PBEsol predicts that a (001) slab of LaVO4 (lanthanum orthovanadate) (I41/a) (d_slab = 14.8 Å) has a surface energy of 0.65 J/m².
HSEsol gives ZrTi4 (I4/m) a calculated electronic band gap of 0.00 eV.
HISS gives Ta replacing Cu (Ta_Cu) in Al3Cu2 (P-3m1) (substituted fraction x = 1/18) a D(E) averaged from about 0.4 eV below to about 0.4 eV above EF of 0.212 states/eV per atom.
r²SCAN+SOC predicts that Cu5Ru (C2/m) has a D(E) averaged from about 0.2 eV below to about 0.2 eV above EF of 0.450 states/eV per atom.
WC predicts that a (100) slab of GaPdMg (I4mm) (d_slab = 6.5 Å) has a WF of 3.48 eV.
r²SCAN+SOC predicts that neutral Xe at an interstitial site (Xe_i) in Ag3Ti3S8 (R-3m) (supercell of 28 atoms) (remark: doubtful: the average over energy may be far from the value at the Fermi level itself, and can even change the other way) has a D(E) averaged from about 0.4 eV below to about 0.4 eV above EF of 0.302 states/eV per atom.
LDA gives Sr2Mg5In3 (P-4m2) a D(E) averaged from about 0.4 eV below to about 0.4 eV above EF of 0.473 states/eV per atom.
r²SCAN+D3(BJ) gives C replacing Zn (C_Zn) in zinc orthosilicate phase II (substituted fraction x = 1/8) a substitution energy of 7.12 eV.
PBEsol gives Hg replacing Ga (Hg_Ga) in GaAu2Sr5 (Fmmm) (substituted fraction x = 1/4) a substitution energy of -0.53 eV.
PET-OMat-S (machine-learned potential) gives N substituting for S (site 1 of 8) in Hf2ZrNbS8 (P3m1) (1 in 24) (remark: doubtful: it includes the strain energy of another functional's geometry) a substitution energy of 1.35 eV.
PBEsol predicts that Mn replacing Co (Mn_Co) in CoSi (cobalt monosilicide) (P21/c) (substituted fraction x = 1/16) has a substitution energy of 0.66 eV.
PBEsol gives a neutral Nb monovacancy (V_Nb) in Cr2NbHf2C5 (R3m) (supercell of 40 atoms) (remark: doubtful: the cells may differ in a second way, such as a distortion that only some of them made, so their differences needn't come from the stated change) a M_tot per cell of 5.142 μ_B.
LDA predicts that Bi substituting for Sb in Sc6SbS4 (P21/m) (1 in 4) has a D(E) averaged from about 0.4 eV below to about 0.4 eV above EF of 0.631 states/eV per atom.
HSE06+D3 gives a 2D sheet of ZrP2O6F2 (P-3m1) (N = 2 layers) a nearest-neighbor distance averaged over all atoms of 1.561 Å, a thickness d from the bottommost to the topmost atom of 12.44 Å and an average interlayer distance d of 6.166 Å.
PBEsol predicts that Cr replacing W (Cr_W) (site 3 of 3) in AlW5Ta6 (C2/m) (substituted fraction x = 1/10) has a substitution energy of 0.37 eV.
MACE-MPA-0 (machine-learned potential) predicts that Si replacing As (Si_As) (site 1 of 3) in Al5NAs3Sb (Cm) (substituted fraction x = 1/18) has a substitution energy of 1.65 eV.